{"compound": "ZrTi7Au2Ag2", "space_group": "No. 107", "system": "ε_biax = +1.5% in the (001) plane", "method": "r2SCAN", "volume [Å³/atom]": 18}
{"compound": "MnC4N6", "space_group": "No. 136", "method": "PBEsol+SOC", "remark": "not the ground state", "net magnetic moment [μB/atom]": 0.5}
{"compound": "TiRuCoAl", "space_group": "Pmmm", "method": "PET-OMat-S (machine-learned potential)", "formation energy [eV/atom]": -0.7}
{"compound": "TaGeNi12Ga2", "space_group": "No. 139", "system": "biaxially strained by -4.5% in the (001) plane, cell otherwise fixed", "method": "PBEsol", "density of states within about 0.4 eV of the Fermi level [states/eV per atom]": 0.676, "energy relative to the unstrained cell [meV/atom]": 75.92, "mean in-plane stress, positive in tension [GPa]": -27.15}